Simulation summary

Compound  Symmetry  System  Method  Remark  Result
cubic antiperovskite Ca₃SnO  -  substitutional As impurity at the Sn site, 1 in 8  r2SCAN+D3(BJ)-ATM  doubtful  M_tot per cell 0.294 μ_B; maximum site-projected spin moment 0.006 μ_B
MnCu₂TeO₆  R3, No. 146  neutral Mn-on-Te antisite defect, 40-atom cell  DFT-PBEsol  doubtful  M_tot per cell 7 μ_B; maximum site-projected spin moment 2.502 μ_B
Ca3MgO4  Cmmm  In substituting for Mg, 1 in 4  DFT-r2SCAN  -  M_tot per cell 1 μ_B; maximum site-projected spin moment 0.265 μ_B
NaCd2GaO4  I-42m  neutral Na vacancy, 40-atom cell  DD-RSH-CAM  doubtful  M_tot per cell 0.250 μ_B; maximum site-projected spin moment 0.107 μ_B
Ca₂SnO₄  Pbam, No. 55  substitutional Mg impurity at the Sn site, 1 in 4  LDA+U  -  M_tot per cell 2 μ_B; maximum site-projected spin moment 0.321 μ_B
Ba₃Hf₂O₇  I4/mmm, No. 139  substitutional Sc impurity at the Hf site, 1 in 4  PBEsol+U  doubtful  M_tot per cell 1 μ_B
rorisite (CaFCl)  -  neutral missing Ca atom, under +1.2% of biaxial strain in the (001) plane, 24-atom cell  DFT-PBEsol  -  M_tot per cell 2 μ_B; maximum site-projected spin moment 0.273 μ_B
ScZn3InO6  R3m  neutral Zn vacancy (site 3 of 3), 33-atom cell  SOGGA  doubtful  M_tot per cell 0.193 μ_B; maximum site-projected spin moment 0.146 μ_B
2H-AgAlO₂  -  substitutional Pt impurity at the Al site, 12.5% Pt  r2SCAN+rVV10  doubtful  M_tot per cell 0.181 μ_B; maximum site-projected spin moment 0.086 μ_B
SnCr2Te4  I41/amd  neutral Te vacancy, 28-atom cell  MS0  doubtful: the moment doesn't fit the electron count, so bands are partly filled on this k-mesh  M_tot per cell 27.18 μ_B; maximum site-projected spin moment 3.706 μ_B
Li₂NbO₃  C2/m, No. 12  substitutional Mg impurity at the Li site (site 3 of 3), 1 in 12  r2SCAN+D3(BJ)-ATM  -  M_tot per cell 1 μ_B; maximum site-projected spin moment 0.266 μ_B
NaAlP₂Se₆  -  neutral missing Al atom in a sheet, 40-atom cell  WC  doubtful: the moment doesn't fit the electron count, so bands are partly filled on this k-mesh  M_tot per cell 2.119 μ_B; maximum site-projected spin moment 0.236 μ_B
SrCaPb  Pnma  In substituting for Pb, 1 in 8  r2SCAN+rVV10  -  M_tot per cell 0.926 μ_B; maximum site-projected spin moment 0.229 μ_B
Ba₃Cr₂S₆  R3̄c, No. 167  substitutional As impurity at the S site, 1 in 24  HLE16  not the ground state  M_tot per cell 25 μ_B; maximum site-projected spin moment 3.774 μ_B
Al5P3AsSb  R3m  O substituting for P (site 2 of 3), 1 in 12  SOGGA  doubtful  M_tot per cell 0.334 μ_B; maximum site-projected spin moment 0.036 μ_B
MgMoF6  P-31c  In substituting for Mo, 1 in 6  PBEsol+U  -  M_tot per cell 9 μ_B; maximum site-projected spin moment 1.543 μ_B